First-principles data

SiBrI₂(ads) → SiBrI(ads) + I(ads) on Si-terminated Mo₃Si(110) was studied in r2SCAN+rVV10//rev-vdW-DF2 (remark: the same calculation in rev-vdW-DF2 missed its lab check), where its energy barrier for the surface reaction from the adsorbed initial state equals 0.19 eV. Within rev-vdW-DF2, the reaction Ti(N(CH3)2)2Cl* → Ti(N(CH3)2)Cl* + N(CH3)2* on Al-terminated γ-TiAl(110) (remark: this method missed its lab check) is found to have an energy barrier for the surface reaction from the adsorbed initial state of 0.85 eV. Within optB88-vdW//rev-vdW-DF2, the dissociation of SiCl₂OH* into SiClOH* and Cl* on Si-terminated hexagonal MoSi₂(101̄1) (remark: the same calculation in rev-vdW-DF2 missed its lab check) is found to have an energy barrier for the surface reaction from the adsorbed initial state of 0.43 eV. *SiHCl₃ → *SiHCl₂ + *Cl over Mo(111) was studied in r2SCAN+rVV10//rev-vdW-DF2 (remark: the same calculation in rev-vdW-DF2 missed its lab check; it probably has a faster way to split; the saddle is mainly another motion than the bond's breaking), where its energy barrier for the surface reaction from the adsorbed initial state equals 0.19 eV and its transition-state level on the energy profile, with the gas-phase reactant as zero equals -0.64 eV.